Computed values

Q: What does HSE06 give for Mg2AgGaSeS3 in Cm?
A: The volume is 23.0 Å³ per atom.